Simulation summary

Fe10N9 (P-4m2)
functional: DFT-r2SCAN
maximum local magnetic moment: 3.14 Bohr magnetons
saturation magnetization: 0.00 T
magnitude of the spin polarization at the Fermi level: 0.0 %
energy by which FM order is favored over the best competing order: -175 meV per magnetic atom

Al2P2Sr (P63/mmc, hexagonal)
functional: DFT-HSE06
atomic volume: 23 Å³ per atom